DFT results

[transition-state theory on ωB97M-V//r2SCAN+rVV10] bare GaAs(110), reaction N2H4 → NHNH2* + H* (dissociative adsorption), 1.35 nm² cell (remark: r2SCAN+rVV10 missed its lab check on barriers): log10 of the gas-surface reaction rate in s⁻¹ per free site at a reactant gas pressure of 1 Torr and 400 °C = -3.5, common logarithm of the rate constant in s⁻¹ for the adsorbed reactant to cross the barrier at 100 °C = -13.5, common logarithm of the rate constant in s⁻¹ for the adsorbed reactant to cross the barrier at 200 °C = -8.2, common logarithm of the rate constant in s⁻¹ for the adsorbed reactant to cross the barrier at 300 °C = -4.7, common logarithm of the rate constant in s⁻¹ for the adsorbed reactant to cross the barrier at 400 °C = -2.2
[HSE06 ΔSCF on r2SCAN geometries] diamond-cubic germanium, nearest-neighbor N_Ge–Ga_Ge pair, at the measured lattice, charge 0, atom: N with 3 Ge at 2.08 to 2.09 Å and 1 Ga at 2.18 Å, part of the defect (remark: such values missed their lab check; one k-point can split like atoms by about 0.3 eV; less sure, as charge may have moved towards the hole): N 1s core-level shift with respect to N_Ge in the -1 charge state = 1.34 eV